{"formula": "Nb2 Ti5", "sg": "C2/c, monoclinic", "xc": "MACE-MPA-0 (machine-learned potential)", "remark": "without LO-TO splitting", "top optical phonon [cm⁻¹]": 205}
{"formula": "Hf1 Mo1 N6 Ti4", "sg": "C2/m, monoclinic", "xc": "PET-OMat-S (machine-learned potential)", "remark": "without LO-TO splitting", "top optical phonon [cm⁻¹]": 632}
{"formula": "Cl5 Ni1 Rb2", "sg": "I4mm, tetragonal", "xc": "PBEsol", "remark": "without LO-TO splitting", "top optical phonon [cm⁻¹]": 361}
{"formula": "Al8 Ir2 V1", "sg": "Immm, orthorhombic", "xc": "MACE-MPA-0 (machine-learned potential)", "remark": "without LO-TO splitting", "top optical phonon [cm⁻¹]": 376}